Computed values

- interstitial C near the interface of nitrided SiO2 on 4H-SiC(11-20), 0.1 Å into the amorphous SiO2 from interface 2, bonded to 1 H + 1 N + 1 Si at charge +2, bonded to 1 O + 2 Si at charge -2: r2SCAN meta-GGA (remark: one site in one model; one charge is only metastable; the defect moves or rebonds away from this site; the same calculation in HSE06 missed its lab check) transition level above valence band of 4H-SiC (+2/+1) -0.24 eV, transition level above valence band of 4H-SiC (+1/0) -0.08 eV